- C interstitial at SiO2/4H-SiC interfaces on the two polar faces, interface 2 between 4H-SiC (C face, (000-1)) and amorphous SiO2, 0.9 Å into the SiO2, bonded to 2 O + 1 Si at charge +1, to 2 O + 2 Si at charge -2: TASK (remark: one site in one model; one charge is only metastable; includes a wider rearrangement of the stack; the defect moves or rebonds away from this site; not converged with the cell's size; its depth differs with its charge; the same calculation in HSE06 missed its lab check) thermodynamic transition level ε(-1/-2) relative to the 4H-SiC valence band maximum 3.64 eV